First-principles data

r²SCAN gives ZnCdGe2P3As [P1] a median energy of the optical transitions of 4.021 eV.
PBEsol predicts that TiRh4ZnCdAl [P4mm] has a density of states within about 0.4 eV of the Fermi level of 0.280 states/eV per atom.